{"formula": "Cs3TlNp2O9", "sg": "P-3m1", "xc": "r2SCAN shifted to the HSE06 gap with spin–orbit coupling", "computed absorption onset energy minus bandgap [eV]": 0.19, "direct absorption onset at α = 10 μm⁻¹ [eV]": 2.93, "direct absorption coefficient at 589 nm [per μm]": 0.78, "ideal solar cell efficiency for a 0.5 μm thick absorber with direct absorption only [%]": 18.3}
{"formula": "Ni₂CaO₄", "sg": "Pbcm", "xc": "r2SCAN+U shifted to the HSE06 gap", "computed absorption onset energy minus bandgap [eV]": 0.16, "direct absorption onset at α = 10 μm⁻¹ [eV]": 1.95, "direct absorption coefficient at 589 nm [per μm]": 12, "ideal solar cell efficiency for a 0.5 μm thick absorber with direct absorption only [%]": 24.8}